[r²SCAN+rVV10 with HSE06 band edges] TlAgTe (Pnma), Fe replacing Ag (FeAg): (+2/+1) double donor level above the valence band = 0.10 eV, (+2/+1) double donor level below the conduction band = 0.99 eV, (+1/0) donor level above the valence band = 0.82 eV, (+1/0) donor level below the conduction band = 0.26 eV
[r²SCAN+rVV10] Pb3SnTe4 (P4/mmm), neutral Pb vacancy (VPb), 2h site at (0.5, 0.5, 0.25), Pb-rich conditions: unrelaxed formation energy E_f = 1.25 eV, net magnetic moment change Δμ = 0.0 μB
[DFT (r2SCAN)] Zr2Te (Pnma), (101) surface, top layer Zr, then Zr, Zr, 2 Te and Zr: E_vac − E_F = 3.3 eV
[r²SCAN+rVV10 with HSE06 band edges] Sr2MgSb2 (Cmc2_1), Al replacing Mg (AlMg): (+1/0) donor level above the valence band = 1.34 eV, (+1/0) donor level below the conduction band = 0.02 eV